{"formula": "non-defective Si-O bond near the SiO2-on-GaN interface (polar faces)", "case": "1.3 Å into the amorphous SiO2 from interface 1, the Ga face, (0001), of GaN against SiO2, total charge 0, reaction: among the atoms of Si-O + HCl, a step that breaks O-H and forms O-H", "xc": "r²SCAN + transition-state theory with a kT/h prefactor", "remark": "one path at one site in one model; a more direct path may be much lower; not checked against measurements", "log10 k_f (k_f in s⁻¹, ZPE-corrected) at 125 °C": 1.0, "log10 k_f (k_f in s⁻¹, ZPE-corrected) at 400 °C": 6.1, "log10 of the reverse-reaction rate per second with zero-point vibrational energy correction, 125 °C": -1.6, "log10 of the reverse-reaction rate per second with zero-point vibrational energy correction, 400 °C": 4.6}
{"formula": "near-interface N DB (backed by 2 Si) in the SiO2/Si3N4 stack", "case": "2.8 Å into the amorphous Si3N4 from interface 2, total charge 0, reaction: N-H → bare N + H on a nearby anion", "xc": "HISS + transition-state theory with a kT/h prefactor", "remark": "one path at one site in one model; not checked against measurements", "log10 k_f (k_f in s⁻¹, ZPE-corrected) at 125 °C": -8.1, "log10 k_f (k_f in s⁻¹, ZPE-corrected) at 400 °C": 0.7}
{"formula": "normal C-O bond in the near-interface region of the SiO2/4H-SiC(1-100) stack", "case": "0.4 Å into the amorphous SiO2 from interface 1, total charge 0, reaction: C-O + H2 → C-H + H-O", "xc": "HSE06 + transition-state theory with a kT/h prefactor", "remark": "one path at one site in one model; may include a change elsewhere in the stack; not checked against measurements", "log10 k_f (k_f in s⁻¹, ZPE-corrected) at 125 °C": -19.9, "log10 k_f (k_f in s⁻¹, ZPE-corrected) at 400 °C": -6.3, "log10 of the reverse-reaction rate per second with zero-point vibrational energy correction, 125 °C": -38.1, "log10 of the reverse-reaction rate per second with zero-point vibrational energy correction, 400 °C": -17.0}
{"formula": "O vacancy near the interface of monoclinic HfO2(001) on amorphous SiO2", "case": "6.0 Å into the amorphous SiO2 from interface 1, total charge 0, reaction: Si-Si + HF → Si-F + H-Si", "xc": "HISS + transition-state theory with a kT/h prefactor", "remark": "one path at one site in one model; not checked against measurements", "log10 k_f (k_f in s⁻¹, ZPE-corrected) at 125 °C": -10.7, "log10 k_f (k_f in s⁻¹, ZPE-corrected) at 400 °C": -0.8, "log10 of the reverse-reaction rate per second with zero-point vibrational energy correction, 125 °C": -25.1, "log10 of the reverse-reaction rate per second with zero-point vibrational energy correction, 400 °C": -9.4}